Simulation summary

Within an optimally tuned hybrid (PBE-based), Li2ZnGeO4 (lithium zinc orthogermanate) (#7) is found to have a tuned short-range exact-exchange mixing parameter of 30.7 % and a Wannier function spread (tuning orbital) of 0.89 Å².

Within an optimally tuned hybrid (PBE-based), lanarkite-type Pb2O(SeO4) is found to have a tuned short-range exact-exchange mixing parameter of 18.7 % and a Wannier function spread (tuning orbital) of 3.27 Å².

Within an optimally tuned hybrid (PBE-based), ordered Cs0.5K0.5H (#166) is found to have a tuned short-range exact-exchange mixing parameter of 42.7 % and a Wannier function spread (tuning orbital) of 2.00 Å².

SrCdSiS4 (I-4) was studied in an optimally tuned hybrid (PBE-based), where its tuned short-range exact-exchange mixing parameter equals 32.0 % and its Wannier function spread (tuning orbital) equals 2.23 Å².

Tl3PS4 (thallium tetrathiophosphate) (#2) was studied in an optimally tuned hybrid (PBE-based), where its tuned short-range exact-exchange mixing parameter equals 25.8 % and its Wannier function spread (tuning orbital) equals 5.09 Å².

TlBe2F5 (#213) was studied in an optimally tuned hybrid (PBE-based), where its tuned short-range exact-exchange mixing parameter equals 63.7 % and its Wannier function spread (tuning orbital) equals 0.97 Å².

α-cesium orthomolybdate was studied in an optimally tuned hybrid (PBE-based), where its tuned short-range exact-exchange mixing parameter equals 27.9 % and its Wannier function spread (tuning orbital) equals 3.47 Å².

Within an optimally tuned hybrid (PBE-based), KTl3Br4 (#221) is found to have a tuned short-range exact-exchange mixing parameter of 43.7 % and a Wannier function spread (tuning orbital) of 3.58 Å².

Within an optimally tuned hybrid (PBE-based), LiLuSiO4 (Pbcn) is found to have a tuned short-range exact-exchange mixing parameter of 32.7 % and a Wannier function spread (tuning orbital) of 0.90 Å².

Within an optimally tuned hybrid (PBE-based), Ba2LuO3F (#62) is found to have a tuned short-range exact-exchange mixing parameter of 25.0 % and a Wannier function spread (tuning orbital) of 1.60 Å².

Within an optimally tuned hybrid (PBE-based), RuPS (#14) is found to have a tuned short-range exact-exchange mixing parameter of 7.1 % and a Wannier function spread (tuning orbital) of 2.17 Å².

SrI2 (P-3m1) was studied in an optimally tuned hybrid (PBE-based), where its tuned short-range exact-exchange mixing parameter equals 50.6 % and its Wannier function spread (tuning orbital) equals 2.38 Å².

Within an optimally tuned hybrid (PBE-based), CsTlHfO3 (#63) is found to have a tuned short-range exact-exchange mixing parameter of 25.2 % and a Wannier function spread (tuning orbital) of 1.43 Å².

Within an optimally tuned hybrid (PBE-based), TlAgTe (#62) is found to have a tuned short-range exact-exchange mixing parameter of 22.6 % and a Wannier function spread (tuning orbital) of 4.38 Å².

CaMg4ZnP4 (#156) was studied in an optimally tuned hybrid (PBE-based), where its tuned short-range exact-exchange mixing parameter equals 28.6 % and its Wannier function spread (tuning orbital) equals 3.03 Å².

Within an optimally tuned hybrid (PBE-based), chalcopyrite CuBSe2 (I-42d) is found to have a tuned short-range exact-exchange mixing parameter of 26.1 % and a Wannier function spread (tuning orbital) of 3.69 Å².

Within an optimally tuned hybrid (PBE-based), BaAgSF (#129) is found to have a tuned short-range exact-exchange mixing parameter of 24.4 % and a Wannier function spread (tuning orbital) of 2.41 Å².

ordered TlBr0.5Cl0.5 (#225) was studied in an optimally tuned hybrid (PBE-based), where its tuned short-range exact-exchange mixing parameter equals 36.4 % and its Wannier function spread (tuning orbital) equals 2.70 Å².

Within an optimally tuned hybrid (PBE-based), Rb2WNF5 (#107) is found to have a tuned short-range exact-exchange mixing parameter of 32.6 % and a Wannier function spread (tuning orbital) of 3.74 Å².

Within an optimally tuned hybrid (PBE-based), LiAlPoTe (#24) is found to have a tuned short-range exact-exchange mixing parameter of 41.0 % and a Wannier function spread (tuning orbital) of 3.23 Å².

Within an optimally tuned hybrid (PBE-based), KCuTe (#194) is found to have a tuned short-range exact-exchange mixing parameter of 40.6 % and a Wannier function spread (tuning orbital) of 3.11 Å².

Within an optimally tuned hybrid (PBE-based), Li2PbGeS4 (#121) is found to have a tuned short-range exact-exchange mixing parameter of 27.1 % and a Wannier function spread (tuning orbital) of 3.52 Å².

Within an optimally tuned hybrid (PBE-based), KY2CuS4 (#63) is found to have a tuned short-range exact-exchange mixing parameter of 33.8 % and a Wannier function spread (tuning orbital) of 2.20 Å².

Within an optimally tuned hybrid (PBE-based), cubic perovskite caesium calcium chloride (#221) is found to have a tuned short-range exact-exchange mixing parameter of 49.4 % and a Wannier function spread (tuning orbital) of 1.56 Å².

Within an optimally tuned hybrid (PBE-based), Hg2GeSe4 (#82) is found to have a tuned short-range exact-exchange mixing parameter of 26.1 % and a Wannier function spread (tuning orbital) of 2.72 Å².

Within an optimally tuned hybrid (PBE-based), Th2N2S (#164) is found to have a tuned short-range exact-exchange mixing parameter of 13.8 % and a Wannier function spread (tuning orbital) of 2.54 Å².

BiCdO2I (#38) was studied in an optimally tuned hybrid (PBE-based), where its tuned short-range exact-exchange mixing parameter equals 37.2 % and its Wannier function spread (tuning orbital) equals 3.08 Å².

Within an optimally tuned hybrid (PBE-based), PbLu2O4 (Cmcm) is found to have a tuned short-range exact-exchange mixing parameter of 20.6 % and a Wannier function spread (tuning orbital) of 2.36 Å².

Within an optimally tuned hybrid (PBE-based), RhTeI (#12) is found to have a tuned short-range exact-exchange mixing parameter of 18.1 % and a Wannier function spread (tuning orbital) of 3.49 Å².

Within an optimally tuned hybrid (PBE-based), zavaritskite (bismuthyl fluoride) is found to have a tuned short-range exact-exchange mixing parameter of 18.6 % and a Wannier function spread (tuning orbital) of 2.35 Å².

Within an optimally tuned hybrid (PBE-based), SrLu2O4 (strontium lutetium oxide) (#227) is found to have a tuned short-range exact-exchange mixing parameter of 28.7 % and a Wannier function spread (tuning orbital) of 1.24 Å².

Within an optimally tuned hybrid (PBE-based), RbLiMoO4 (lithium rubidium molybdate) (#198) is found to have a tuned short-range exact-exchange mixing parameter of 28.7 % and a Wannier function spread (tuning orbital) of 2.93 Å².